YScTe2 (R-3m, no. 166) | r2SCAN+rVV10 | E_form -1.4 eV per atom
Zr3Cu3O (Fd-3m, no. 227) | r2SCAN | E_form -0.9 eV per atom